Calculated properties

hydroxylated Al2O3(0001) of the α phase, with 15.3 bridging OH groups per nm², reaction O-H* + ZrI4 → O-ZrI3* + HI (first ligand exchange), slab area 1.37 nm² per cell by transition-state theory on RPBE//r²SCAN+rVV10 (remark: r2SCAN+rVV10 missed its lab check on barriers; a higher saddle may lie on the way; a lower path may exist) -> base-10 log of the elementary-step rate constant, in s⁻¹, from the adsorbed initial state at 100 °C -6.0, base-10 log of the elementary-step rate constant, in s⁻¹, from the adsorbed initial state at 200 °C -1.9, base-10 log of the elementary-step rate constant, in s⁻¹, from the adsorbed initial state at 300 °C 0.7, base-10 log of the elementary-step rate constant, in s⁻¹, from the adsorbed initial state at 400 °C 2.6
Ga-Zn-O in the amorphous phase (Ga:Zn at. ratio 5:1), Ga atom (bonded to 5 O; 3.70 Å from the defect) at interstitial H (charge -1; as H on metal; nearest metals Zn at 1.7 Å, Ga at 1.7 Å, Zn at 2.5 Å, Ga at 2.9 Å and Ga at 3.1 Å) by LAK on r²SCAN geometries (remark: such values missed their lab check; a learned potential made the glass; usually not the lowest form at this charge) -> quadrupole interaction constant C_Q of the ⁷¹Ga nucleus 14.7 MHz
c-BN, Be interstitial migration, path: the lowest for long-range travel, charge +2 by DFT (r2SCAN) (remark: not checked against measurements) -> migration energy ΔE_m 1.92 eV, migration volume (positive if pressure raises the barrier) 0.9 Å³, dE_m/dε for in-plane biaxial strain, (001) plane (ε > 0 in tension) -35 meV/%, (∂E_m/∂ε)_min over orientations, uniaxial stress along [110], tension positive -51 meV/%, upper limit over orientations of the slope of hopping barrier versus tensile strain, uniaxial loading along [110] 17 meV/%
α-cristobalite SiO2(101) with 4.9 single silanols per nm², reaction O-Si(OEt)3* + H2O → O-Si(OH)(OEt)2* + EtOH (co-reactant's ligand exchange; following O-H* + Si(OEt)4 → O-Si(OEt)3* + EtOH; the grafted Si is bonded to one O of the surface), 1.63 nm² cell by transition-state theory on RPBE//r²SCAN+rVV10 (remark: r2SCAN+rVV10 missed its lab check on barriers; a higher saddle may lie on the way) -> log10[k(300 °C)/s⁻¹], starting from the adsorbed state -2.1, log10[k(400 °C)/s⁻¹], starting from the adsorbed state -0.1
vapor-phase ligand metathesis of RhF6 with SiH2I2 giving RhF5I and SiH2FI by PW6B95-D3(BJ)//ωB97X-D3(BJ) (remark: not checked against measurements; DFT didn't confirm the whole path) -> enthalpy of TS 2 of 2 at 298 K relative to the separated reactants, quartet surface -192.0 kJ/mol
clean h-La2O3(0001) surface, O atom (bonded to C, and to La of the surface; accepting an H bond from O) of intact adsorbed hexafluoroacetylacetone (enol), surface concentration Γ = 0.83 nm⁻² by HSE06 ΔSCF on r²SCAN+rVV10 geometries (remark: its lab check passed, but had no case like this; a little less sure, as it converged slowly) -> O 1s binding energy (referenced to the vacuum level of the adsorbate-free surface, calibrated to one measured line) 535.89 eV
CH2CHCH* → CHCHCH* + H* on the Ni-terminated δ-Ni2Si(100) surface (b < a < c setting) with 15.3 Si/nm² preadsorbed, cell cross-section 1.05 nm^2 by r²SCAN+rVV10//rev-vdW-DF2 (remark: not checked against measurements; the surface itself rearranges) -> surface reaction energy ΔE, each adsorbate in its own cell 0.36 eV
wurtzite Al0.75Sc0.25N alloyed with Hf at 4.17% of the metal sites and C at 4.17% of the non-metal sites, no applied stress, one quasirandom Al34Sc12Hf2C2N46 supercell, lowest-energy route found for polarity inversion of 48 f.u., path unconstrained by DFT-LDA (remark: not checked against measurements) -> ΔE_sw (switching barrier) 59.0 meV per formula unit
shorted FeCAP made of (111)-oriented Pca21 Hf0.5Zr0.5O2 and Ru(0001) electrodes, 6 cation monolayers, chemically ordered alloy, epitaxially strained hcp Ru, ideal abrupt monodomain, nonpolar reference cubic fluorite, Nb substituted for the electrode metal in the plane next to the film at the top interface, P pointing toward the bottom, away from the top interface by r²SCAN+rVV10 (remark: the same calculation in HSE06 missed its lab check) -> electron barrier Φ_e at the interface with negative bound polarization charge 0.97 eV, electron Schottky barrier height with polarization pointing toward the interface 2.01 eV, Schottky barrier for holes Φ_Bp (P away from the contact) 3.63 eV, φ_Bp at the interface where P points from the film into the electrode 2.59 eV
homoepitaxial Pd adatom at a close-packed step on Pd(100) by RPBE (remark: the slab's magnetism may be an artefact) -> energy change on moving from the terrace to the foot of the step -0.245 eV
shorted metal-insulator-metal capacitor with RhAl(110) electrodes and a wurtzite AlN(0001) dielectric, 8 cation planes thick, CsCl-type RhAl strained to fit the film, abrupt single-domain model, polarized from bottom to top, with one N moved from the film's outermost layer into the electrode at the bottom interface, one per 83 Å², neutral cell by RPBE on r²SCAN+rVV10 geometries (remark: not checked against measurements; the electrode is strained by up to 6.4%; an electrode reconstructed) -> N transfer energy from the film into the electrode 2.76 eV
wz-GaN:Zn,Ge with 8.33% Zn and 8.33% Ge as percentages of all cation sites, 0 GPa, one Ga40Zn4Ge4N48 quasirandom supercell, spatially uniform +P to −P switching through P6_3/mmc by DFT-LDA (remark: not checked against measurements) -> ΔE_sw (switching barrier) 448.1 meV per formula unit, energy of the switched state referenced to the as-built state, dopants staying on the same sites 0.9 meV per formula unit, half the switched polarization along c 136.6 μC/cm²
N2/Rh(111) with 1.9 EtCp nm⁻² preadsorbed, cell cross-section 1.57 nm^2 by RPBE//rev-vdW-DF2 (remark: the same calculation in rev-vdW-DF2 missed its lab check on clean surfaces; the clean surface's cell may differ in width) -> change in E_ads with respect to the pristine surface (positive = less strongly bound) 0.17 eV
fluorite CaF2, substitutional La impurity at the Ca site complexed with a F vacancy, lowest-energy configuration for each charge state by DFT (r2SCAN) (remark: not checked against measurements) -> acceptor ionization energy (0/-1) 7.67 eV, ∂(ε(0/-1) − E_VBM)/∂P 31 meV/GPa, pressure coefficient of E_C − ε(0/-1) 36 meV/GPa
O4SiZr (I41/amd), substitutional La impurity at the Zr site complexed with an O vacancy, charge +2, spin 1/2, about C1 symmetry, nucleus: O with 1 Si at 1.64 Å and 2 Zr at 2.13 to 2.28 Å, 2.7 Å from the atom with the most spin by hybrid DFT (HSE06) (remark: the defect's images may have set the spin's place) -> principal component of A(¹⁷O) with the smallest absolute value -2.80 MHz, intermediate-magnitude principal value of the ¹⁷O hyperfine tensor -2.90 MHz, principal component of A(¹⁷O) with the largest absolute value -9.95 MHz, core spin-polarisation contribution to A_iso(¹⁷O) 1.73 MHz
amorphous Ga-Zn oxide (Ga:Zn = 1:5), Zn atom (bonded to 4 O and 1 H; to 4 O without the defect; 1.76 Å from the defect) at interstitial H (charge -1; as H on metal; nearest metals Zn at 1.6 Å, Zn at 1.8 Å, Zn at 3.1 Å, Zn at 3.2 Å and Ga at 3.3 Å) by DFT (r2SCAN) (remark: not checked against measurements; a learned potential made the glass; usually not the lowest form at this charge; without the cell's charged background, about 0.2 eV higher per unit of positive charge; with the core hole its sign may differ) -> initial-state zinc 1s core-electron binding energy minus its mean value in the film without defects 0.13 eV, Zn 1s BE shift (initial state only, same atom, defective minus pristine) 0.00 eV